According to MACE-MPA-0 (machine-learned potential), a neutral H interstitial in rock-salt SnSe [Fm-3m] (32-atom cell, Se-rich) has an energy of formation of 1.05 eV. At the DFT-r2SCAN level, a neutral Cd antisite on the Zn site (Cd_Zn) (site 1 of 3) in MgCd₂Zn₃O₆ [Cm] (36-atom simulation cell) shows a mean radial displacement of the defect's first coordination shell (positive outward) of 0.182 Å and a largest displacement of a host atom of 0.199 Å. According to DFT-PBE, CsK2RbN2O16Br2 [C222] (remark: doubtful: the cell and its end members may not have kept one structure) has an alloy formation enthalpy from the I-4m2 parent compounds CsKNO₈Br and KRbNO₈Br of -0.037 meV atom⁻¹. At the SevenNet-0 (machine-learned potential) level, Sc3AlN4 [Pm-3m] shows a B0 of 215 GPa.